Simulation summary

1. BaCa2Mg2Ga2 [R-3m]: DFT (r2SCAN) absorptive part ε_2 of the interband dielectric function averaged from 800 to 2500 nm 20
2. HfAgAu4 [C2/m]: DFT (r2SCAN) absorptive part ε_2 of the interband dielectric function averaged from 800 to 2500 nm 21
3. platinum antimonide PtSb2 [Pnnm]: DFT (r2SCAN) absorptive part ε_2 of the interband dielectric function averaged from 800 to 2500 nm 13
4. Mg-Pd-Pt compound Mg2PdPt6 [P4_2/mnm]: DFT (r2SCAN) absorptive part ε_2 of the interband dielectric function averaged from 800 to 2500 nm 60